Computed values

crystal & space group & case & functional & remark & result \\
\hline
ordered ZrNbSn₀.₂₅Ge₀.₇₅ & Amm2, no. 38 & - & PBEsol & doubtful: the cell and its end members may not have kept one structure & energy of mixing ΔE_mix (reference states: ZrNbSn and ZrNbGe, both in space group I4/mmm) 21.92 meV per atom \\
InGa3P2As2 & P3m1 & - & PBEsol & - & minimum optical phonon frequency ω_min at the Γ point (imaginary modes negative) 45.81 1/cm \\
Au4 Hf1 & I4/m, no. 87 & uniaxially strained by +1% along [001], zero transverse strain & r²SCAN & - & N(E) within ~0.2 eV of E_F 0.266 states/eV per atom \\
In3Al2P4Sb & R3m & on the lattice of In3Ga2P4Sb & r²SCAN & - & N(E) within ~0.2 eV of E_F 0.036 states/eV per atom \\